Q: What does LC-ωPBE give for Na3RbAg2Bi2 (space group Pm)?
A: The bulk modulus is 23 GPa.

Task: estimate the r²SCAN result for PdZn2 (space group P-3m1).
Answer: volume 14.4 Å³ per atom

Task: estimate the PET-OMAD-S (machine-learned potential) result for LaPdP (space group P-6m2).
Answer: lowest optical phonon at the zone centre (negative if imaginary) 99.76 cm⁻¹

Q: What does HSE give for rubidium hexachlorostannate (space group P-3m1)?
A: The formation energy is -1.58 eV per atom.
As measured, Rb2SnCl6 (Fm-3m) has a formation enthalpy of -1529 kJ/mol (single crystal, 298 K).

Q: What does GGA-PBEsol give for Sc4Fe3Ru (space group Im-3m)?
A: The volume is 15.1 Å³ per atom.

Q: What does r²SCAN give for Al3AsSb2 (space group P3m1)?
A: The lattice constant a is 4.256 Å, the lattice constant c is 10.43 Å, the density is 4.054 g/cm³, the mean distance to the nearest neighbour is 2.567 Å, the shortest distance from As to its first shell of neighbours is 2.467 Å and the longest distance from As to its first shell of neighbours is 2.561 Å.

Task: estimate the r²SCAN result for cubic barium zirconate (space group Pm-3m) (ε_[001] = -1%, uniaxial).
Answer: energy relative to the unstrained cell 1.357 meV/atom and uniaxial stress, positive in tension -2.968 GPa

Q: What does LAK give for AlInGaBSb3As (space group Pm)?
A: The density of states within about 0.4 eV of the Fermi level is 0.067 states/eV per atom.

Q: What does LDA give for Hf2SnSb3 (space group P-4m2)?
A: The calculated band gap is 0.00 eV.

Task: estimate the r²SCAN+rVV10 result for RhAl3 (space group P6_3/mmc).
Answer: density of states within about 0.2 eV of the Fermi level 0.170 states/eV per atom

Q: What does GGA-PBEsol give for ScIn2AlN4 (space group Amm2)?
A: The elastic Debye temperature is 456.4 K.

Task: estimate the r²SCAN result for InGaAsBi (space group I212121).
Answer: formation energy -0.18 eV per atom